Relaxed structures from a DFT study of interstitial Li at the As core of the 90° Shockley partial in BAs (F-43m)

They can include metastable forms and reference structures, such as a clean host or a free molecule. Learned potentials proposed many of the starting structures, and made any amorphous part.

The defect in the dipole's cell (As288B288Li, charge -3), relaxed in r2SCAN:
577
Lattice="16.5858 -16.6472 0.0114 18.557 16.6472 -0.0169 0 0 13.5337" pbc="T T T"
As 17.34 -14.209 0.04
B 19.247 -13.492 0.036
As 13.267 -11.476 0.024
As 19.155 -11.42 0.026
B 15.225 -10.753 0.026
B 21.069 -10.695 0.019
As 9.269 -8.703 0.019
As 15.195 -8.669 0.022
As 21.042 -8.64 0.015
B 11.243 -7.983 0.008
B 17.155 -7.969 0.021
As 17.178 -5.891 0.022
As 22.993 -5.9 0.006
B 7.255 -5.175 0.016
B 13.257 -5.185 0.017
B 19.141 -5.196 0.019
B 24.932 -5.242 0.011
As 24.987 -3.192 0.014
As 30.666 -3.243 0.026
As 7.192 -3.081 0.011
As 13.337 -3.095 0.018
As 19.226 -3.122 0.023
B 26.913 -2.558 0.015
B 3.224 -2.429 0.036
B 15.35 -2.42 0.021
B 21.193 -2.43 0.019
As 27.118 -0.518 0.018
As 21.36 -0.355 0.027
As 32.355 -0.391 0.043
As 15.563 -0.344 0.036
B 17.546 0.347 0.025
B 23.331 0.319 0.025
As 29.96 2.297 0.018
As 17.774 2.421 0.022
As 23.648 2.387 0.024
As 6.492 2.492 0.015
As 12.055 2.555 0.031
B 19.759 3.118 0.024
B 25.701 3.053 0.043
B 31.911 3.091 0.015
B 13.99 3.177 0.016
As 25.798 5.145 0.015
As 14.069 5.227 0.011
As 19.872 5.193 0.017
B 27.809 5.811 0.011
B 16.012 5.902 0.012
B 21.854 5.881 0.019
As 10.249 7.99 -0.008
As 16.05 7.961 0.011
As 21.894 7.964 0.014
B 12.195 8.633 0.001
B 17.991 8.66 0.01
B 23.865 8.656 0.012
As 12.192 10.665 0.001
As 17.979 10.73 0.011
As 23.856 10.751 0.009
B 14.117 11.362 0.011
B 19.917 11.432 0.011
As 19.848 13.507 0.015
B 15.96 14.169 0.014
As 3.01 -0.337 0.083
B 30.393 0.235 0.052
B 1.022 0.351 0.058
B 6.747 0.396 0.086
B 11.596 0.571 0.307
B 9.946 0.567 1.002
As 9.321 2.545 1.533
As 10.302 -3.013 1.598
B 7.361 5.981 1.648
As 14.407 -14.234 1.722
B 16.332 -13.507 1.723
As 16.233 -11.435 1.717
As 22.041 -11.388 1.701
B 12.242 -10.805 1.713
B 18.169 -10.729 1.715
As 12.228 -8.69 1.705
As 18.137 -8.657 1.711
As 23.932 -8.633 1.682
B 8.282 -7.976 1.712
B 14.203 -7.979 1.714
B 20.078 -7.953 1.708
B 25.872 -7.982 1.695
As 14.225 -5.883 1.715
As 20.1 -5.888 1.709
As 25.876 -5.948 1.699
As 8.288 -5.848 1.702
B 27.816 -5.321 1.7
B 16.208 -5.197 1.715
B 22.05 -5.2 1.701
B 10.277 -5.133 1.656
As 27.822 -3.301 1.697
As 4.249 -3.103 1.728
As 16.292 -3.117 1.721
As 22.127 -3.133 1.706
B 29.716 -2.566 1.717
B 24.082 -2.468 1.704
B 6.204 -2.366 1.739
B 12.382 -2.358 1.692
B 18.28 -2.426 1.717
As 29.462 -0.532 1.748
As 18.457 -0.35 1.728
As 24.238 -0.393 1.715
B 20.443 0.341 1.726
B 26.196 0.252 1.689
B 33.274 0.332 1.722
B 14.682 0.361 1.737
As 26.701 2.288 1.704
As 14.886 2.438 1.711
As 20.705 2.413 1.721
As 3.646 2.457 1.72
B 28.851 2.935 1.696
B 16.846 3.124 1.713
B 22.727 3.092 1.733
B 5.52 3.202 1.698
B 11.17 3.311 1.691
As 28.815 5.081 1.698
As 16.953 5.196 1.706
As 22.829 5.176 1.715
As 11.198 5.315 1.696
B 24.832 5.845 1.719
B 13.137 5.937 1.699
B 18.914 5.893 1.707
As 13.158 7.972 1.698
As 18.959 7.968 1.704
As 24.863 7.956 1.707
B 15.092 8.651 1.704
B 20.917 8.666 1.704
As 15.08 10.701 1.706
As 20.909 10.747 1.704
B 17.001 11.416 1.703
B 22.864 11.457 1.703
As 16.934 13.484 1.705
B 18.844 14.198 1.706
As 18.646 16.29 1.717
As 12.72 -0.286 1.776
B 3.981 0.377 1.784
As 6.043 -0.264 1.879
As 9.842 -0.238 3.036
B 9.403 -2.302 3.299
As 27.039 -0.589 3.299
B 8.347 3.286 3.256
As 8.328 5.309 3.318
As 17.336 -14.207 3.418
B 19.244 -13.488 3.417
As 13.28 -11.463 3.404
As 19.152 -11.421 3.407
B 15.232 -10.748 3.406
B 21.072 -10.709 3.399
As 9.273 -8.7 3.4
As 15.201 -8.667 3.404
As 21.042 -8.65 3.397
B 11.243 -7.967 3.392
B 17.158 -7.968 3.403
B 22.974 -7.956 3.381
As 17.182 -5.892 3.403
As 22.986 -5.909 3.392
As 11.253 -5.846 3.376
B 24.926 -5.258 3.389
B 13.247 -5.167 3.406
B 19.143 -5.195 3.401
B 7.308 -5.116 3.404
As 24.96 -3.216 3.399
As 30.654 -3.21 3.414
As 13.304 -3.07 3.417
As 19.232 -3.123 3.403
As 7.3 -2.977 3.401
B 26.894 -2.6 3.387
B 3.206 -2.431 3.413
B 15.332 -2.412 3.416
B 21.198 -2.433 3.402
As 21.385 -0.36 3.412
As 32.364 -0.378 3.408
As 2.986 -0.338 3.431
B 17.531 0.349 3.431
B 23.367 0.286 3.439
B 30.403 0.276 3.39
B 1.015 0.354 3.416
As 29.983 2.344 3.383
As 17.773 2.423 3.408
As 23.702 2.353 3.425
As 12.017 2.483 3.379
As 6.47 2.562 3.404
B 25.797 2.99 3.428
B 13.964 3.14 3.398
B 19.759 3.12 3.407
B 31.928 3.107 3.388
As 25.829 5.112 3.414
As 14.056 5.206 3.391
As 19.875 5.197 3.399
B 27.828 5.818 3.393
B 16.004 5.889 3.396
B 21.859 5.888 3.4
B 10.247 5.98 3.378
As 10.25 8.006 3.384
As 16.044 7.952 3.394
As 21.903 7.976 3.395
B 12.195 8.647 3.389
B 17.986 8.655 3.395
B 23.881 8.677 3.394
As 12.191 10.68 3.388
As 17.975 10.726 3.394
As 23.884 10.785 3.391
B 14.113 11.383 3.4
B 19.911 11.43 3.394
As 19.838 13.504 3.395
B 15.958 14.179 3.397
As 15.533 -0.337 3.455
B 11.782 0.394 3.451
B 6.93 0.567 3.704
B 8.572 0.562 4.411
As 9.185 2.528 4.934
As 10.289 -3.013 5.049
B 7.368 5.967 5.035
As 14.402 -14.231 5.107
B 16.33 -13.51 5.109
As 16.232 -11.436 5.102
As 22.037 -11.38 5.098
B 12.272 -10.766 5.094
B 18.168 -10.733 5.1
As 12.246 -8.669 5.085
As 18.133 -8.661 5.096
As 23.936 -8.638 5.068
B 8.283 -7.98 5.093
B 14.215 -7.968 5.093
B 20.073 -7.961 5.09
B 25.873 -7.969 5.083
As 8.288 -5.855 5.091
As 14.234 -5.88 5.092
As 20.092 -5.899 5.091
As 25.874 -5.936 5.087
B 27.816 -5.296 5.089
B 16.215 -5.196 5.094
B 22.035 -5.215 5.085
B 10.271 -5.135 5.073
As 27.809 -3.264 5.087
As 22.111 -3.159 5.091
As 4.23 -3.12 5.095
As 16.302 -3.119 5.097
B 24.045 -2.499 5.091
B 29.682 -2.505 5.094
B 6.163 -2.369 5.091
B 12.332 -2.353 5.13
B 18.289 -2.426 5.094
As 24.335 -0.473 5.104
As 18.479 -0.351 5.102
As 29.545 -0.406 5.096
B 20.451 0.342 5.094
B 27.541 0.268 5.08
B 33.279 0.336 5.103
B 3.859 0.374 5.135
As 26.967 2.307 5.089
As 14.868 2.437 5.099
As 20.709 2.414 5.093
As 3.641 2.464 5.099
B 16.837 3.119 5.094
B 22.73 3.094 5.091
B 28.944 3.055 5.085
B 5.522 3.221 5.099
B 11.122 3.183 5.066
As 28.869 5.146 5.081
As 11.17 5.244 5.066
As 16.95 5.193 5.089
As 22.831 5.176 5.088
B 24.834 5.848 5.085
B 13.116 5.903 5.079
B 18.912 5.89 5.088
As 13.145 7.951 5.077
As 18.957 7.965 5.085
As 24.863 7.957 5.083
B 15.084 8.639 5.083
B 20.915 8.662 5.085
As 15.077 10.695 5.083
As 20.905 10.742 5.083
B 16.998 11.417 5.085
B 22.856 11.447 5.081
As 16.935 13.489 5.087
B 18.85 14.2 5.09
As 18.667 16.294 5.101
As 5.807 -0.285 5.182
B 14.561 0.368 5.158
As 12.486 -0.261 5.252
As 8.678 -0.266 6.414
B 9.136 -2.331 6.673
B 23.338 0.283 6.745
B 8.344 3.265 6.668
As 8.319 5.294 6.722
As 17.34 -14.208 6.804
B 19.246 -13.492 6.802
As 13.281 -11.458 6.791
As 19.154 -11.421 6.792
B 15.234 -10.745 6.794
B 21.068 -10.697 6.786
As 9.274 -8.699 6.786
As 15.2 -8.662 6.789
As 21.039 -8.644 6.782
B 11.248 -7.978 6.775
B 17.158 -7.966 6.789
B 22.972 -7.955 6.764
As 11.267 -5.867 6.758
As 17.179 -5.89 6.789
As 22.984 -5.91 6.773
B 24.925 -5.261 6.784
B 7.256 -5.175 6.782
B 13.259 -5.182 6.784
B 19.141 -5.197 6.785
As 24.956 -3.221 6.781
As 30.649 -3.21 6.776
As 7.193 -3.081 6.778
As 13.338 -3.094 6.785
As 19.226 -3.124 6.789
B 26.891 -2.604 6.787
B 3.225 -2.428 6.802
B 15.351 -2.419 6.787
B 21.191 -2.435 6.781
As 26.998 -0.591 6.847
As 21.366 -0.361 6.78
As 32.362 -0.377 6.791
As 15.563 -0.344 6.801
B 17.546 0.347 6.788
B 30.405 0.28 6.8
B 1.027 0.353 6.825
As 29.989 2.348 6.786
As 17.773 2.42 6.784
As 23.694 2.35 6.759
As 6.492 2.493 6.782
As 12.054 2.555 6.798
B 25.796 2.984 6.751
B 19.756 3.118 6.779
B 31.932 3.111 6.789
B 13.988 3.178 6.782
As 25.828 5.11 6.759
As 14.068 5.227 6.777
As 19.872 5.193 6.778
B 27.827 5.82 6.768
B 16.011 5.901 6.777
B 21.854 5.882 6.775
B 10.244 5.959 6.755
As 10.248 7.993 6.759
As 16.05 7.959 6.775
As 21.895 7.965 6.775
B 12.194 8.638 6.766
B 17.99 8.661 6.776
B 23.866 8.659 6.772
As 12.19 10.673 6.765
As 17.98 10.73 6.776
As 23.856 10.752 6.772
B 14.11 11.382 6.765
B 19.917 11.434 6.777
As 19.849 13.508 6.781
B 15.954 14.179 6.775
As 3.013 -0.336 6.85
B 6.748 0.396 6.854
B 11.596 0.571 7.074
B 9.946 0.567 7.769
As 9.321 2.545 8.3
B 10.277 -5.134 8.423
As 10.302 -3.012 8.365
As 29.453 -0.522 8.434
B 7.36 5.979 8.416
As 14.423 -14.231 8.486
B 16.343 -13.505 8.493
As 16.237 -11.433 8.485
As 22.04 -11.389 8.468
B 12.247 -10.801 8.482
B 18.172 -10.729 8.483
As 12.229 -8.687 8.474
As 18.137 -8.657 8.479
As 23.931 -8.636 8.45
B 8.282 -7.977 8.476
B 14.205 -7.977 8.482
B 20.078 -7.954 8.476
B 25.871 -7.986 8.466
As 25.873 -5.955 8.471
As 14.226 -5.882 8.482
As 20.098 -5.889 8.476
As 8.288 -5.848 8.469
B 27.816 -5.329 8.473
B 16.209 -5.197 8.482
B 22.046 -5.205 8.469
As 27.821 -3.313 8.474
As 4.25 -3.103 8.494
As 16.291 -3.116 8.488
As 22.119 -3.138 8.473
B 29.71 -2.56 8.474
B 24.072 -2.477 8.474
B 6.205 -2.366 8.506
B 12.382 -2.359 8.459
B 18.28 -2.426 8.483
As 18.455 -0.35 8.491
As 24.201 -0.398 8.462
As 12.72 -0.286 8.543
B 26.157 0.236 8.465
B 20.438 0.341 8.476
B 33.27 0.332 8.481
B 14.683 0.361 8.503
As 26.689 2.282 8.486
As 14.886 2.438 8.476
As 20.702 2.413 8.467
As 3.646 2.457 8.487
B 28.871 2.952 8.469
B 16.846 3.124 8.477
B 22.724 3.092 8.452
B 5.519 3.201 8.465
B 11.17 3.311 8.458
As 28.815 5.091 8.466
As 16.953 5.195 8.47
As 22.828 5.176 8.461
As 11.198 5.315 8.462
B 24.831 5.845 8.454
B 13.137 5.937 8.464
B 18.914 5.892 8.47
As 13.158 7.972 8.462
As 18.959 7.967 8.468
As 24.862 7.956 8.457
B 15.092 8.651 8.462
B 20.917 8.666 8.467
As 15.08 10.702 8.459
As 20.909 10.747 8.469
B 17 11.417 8.465
B 22.864 11.457 8.468
As 16.934 13.485 8.464
B 18.844 14.197 8.469
As 18.645 16.29 8.48
As 6.043 -0.264 8.647
B 3.981 0.377 8.553
As 9.842 -0.238 9.803
B 8.347 3.285 10.023
As 11.251 -5.848 10.144
B 9.403 -2.302 10.066
As 26.973 -0.627 10.12
As 30.045 2.37 10.136
As 12.018 2.483 10.145
As 8.328 5.307 10.085
B 10.247 5.977 10.146
As 17.339 -14.208 10.187
B 19.246 -13.489 10.186
As 13.282 -11.46 10.175
As 19.153 -11.421 10.175
B 15.235 -10.746 10.177
B 21.072 -10.71 10.167
As 9.267 -8.704 10.168
As 15.201 -8.667 10.172
As 21.041 -8.651 10.165
B 11.238 -7.972 10.16
B 17.159 -7.968 10.171
B 22.972 -7.959 10.15
As 17.181 -5.892 10.171
As 22.984 -5.912 10.16
B 24.92 -5.265 10.163
B 13.245 -5.17 10.174
B 19.143 -5.194 10.169
B 7.307 -5.117 10.17
As 24.96 -3.224 10.166
As 30.666 -3.238 10.161
As 13.303 -3.071 10.184
As 19.229 -3.122 10.171
As 7.299 -2.978 10.168
B 26.888 -2.63 10.16
B 3.205 -2.433 10.179
B 15.332 -2.413 10.183
B 21.195 -2.43 10.167
As 21.36 -0.355 10.169
As 32.353 -0.391 10.164
As 2.983 -0.34 10.198
As 15.533 -0.337 10.222
B 30.393 0.24 10.154
B 17.531 0.349 10.197
B 23.33 0.32 10.169
B 1.009 0.351 10.182
B 11.783 0.394 10.218
As 17.774 2.423 10.171
As 23.644 2.388 10.161
As 6.469 2.561 10.171
B 13.966 3.141 10.164
B 19.76 3.119 10.164
B 25.694 3.054 10.158
B 31.976 3.116 10.167
As 25.796 5.144 10.157
As 14.056 5.206 10.157
As 19.875 5.197 10.161
B 27.808 5.81 10.155
B 16.005 5.889 10.161
B 21.859 5.887 10.157
As 10.25 8.002 10.153
As 16.044 7.953 10.157
As 21.903 7.975 10.157
B 12.196 8.64 10.155
B 17.986 8.655 10.16
B 23.881 8.674 10.153
As 12.194 10.67 10.157
As 17.974 10.725 10.159
As 23.883 10.783 10.154
B 14.118 11.366 10.152
B 19.91 11.428 10.16
As 19.837 13.503 10.161
B 15.961 14.169 10.156
B 6.93 0.566 10.471
Li 28.31 1.012 10.803
B 8.571 0.561 11.178
As 9.186 2.527 11.701
As 23.936 -8.64 11.835
B 10.269 -5.136 11.84
As 10.289 -3.013 11.816
B 11.122 3.182 11.833
As 28.813 5.093 11.85
As 11.171 5.242 11.833
B 13.117 5.9 11.847
B 7.368 5.966 11.802
As 13.147 7.948 11.845
As 24.856 7.964 11.849
B 15.086 8.637 11.849
As 15.078 10.691 11.849
As 20.904 10.739 11.85
B 22.856 11.443 11.848
As 14.41 -14.24 11.885
B 16.335 -13.513 11.88
As 16.233 -11.438 11.871
As 22.037 -11.382 11.866
B 12.245 -10.803 11.864
B 18.17 -10.731 11.868
As 12.229 -8.69 11.853
As 18.136 -8.658 11.864
B 8.278 -7.981 11.86
B 14.205 -7.981 11.861
B 20.078 -7.955 11.858
B 25.871 -7.973 11.851
As 8.286 -5.855 11.858
As 14.228 -5.888 11.86
As 20.099 -5.888 11.859
As 25.875 -5.942 11.855
B 27.817 -5.31 11.857
B 16.211 -5.201 11.862
B 22.047 -5.199 11.853
As 27.826 -3.284 11.861
As 4.229 -3.122 11.861
As 16.299 -3.122 11.865
As 22.123 -3.133 11.859
B 29.737 -2.591 11.858
B 24.076 -2.469 11.859
B 6.162 -2.37 11.858
B 12.332 -2.353 11.897
B 18.287 -2.426 11.863
As 29.581 -0.57 11.904
As 18.475 -0.351 11.872
As 24.23 -0.393 11.864
As 5.805 -0.286 11.949
B 26.194 0.198 11.857
B 20.448 0.346 11.865
B 33.261 0.324 11.872
B 3.857 0.372 11.901
B 14.562 0.368 11.926
As 26.607 2.316 11.872
As 14.871 2.437 11.867
As 20.696 2.419 11.861
As 3.641 2.462 11.867
B 28.879 2.972 11.863
B 16.841 3.12 11.861
B 22.704 3.107 11.859
B 5.522 3.22 11.867
As 16.951 5.194 11.856
As 22.819 5.186 11.855
B 18.915 5.889 11.855
B 24.819 5.863 11.852
As 18.958 7.964 11.852
B 20.916 8.659 11.852
B 16.999 11.413 11.851
As 16.935 13.484 11.854
B 18.849 14.197 11.856
As 18.658 16.29 11.867
As 12.486 -0.261 12.019
As 8.677 -0.266 13.18
B 9.135 -2.331 13.439
B 8.344 3.264 13.435
B 22.976 -7.949 13.53
As 11.265 -5.87 13.524
As 8.319 5.293 13.489
B 10.245 5.957 13.522
